compound; space group; method; specific heat at constant volume at 298 K [J/(g K)]
TeOF2; P21; r²SCAN+rVV10; 0.448
MgHg2S3 (magnesium mercury sulfide); #36; r²SCAN+rVV10; 0.263
Pd3As2S8; P-3m1; r²SCAN+rVV10; 0.396
Ba2Sc2O5 (barium scandium oxide); #46; r2SCAN; 0.421
Tl2SiSe3; #2; r²SCAN+rVV10; 0.209
Al2CaAs2O7; #155; r2SCAN; 0.602
LiNb3O8 (lithium niobium oxide); #8; r2SCAN; 0.545
Ca4MgTe5 (calcium magnesium telluride); #166; r²SCAN+rVV10; 0.292
CaFe2O4-type Y2SrO4; -; r2SCAN; 0.443
SnZn2SiAs4; #82; r2SCAN; 0.319
stibnite Sb2S3; #62; r²SCAN+rVV10; 0.343
Mg2Al2S5 (magnesium aluminum sulfide); #164; r²SCAN+rVV10; 0.734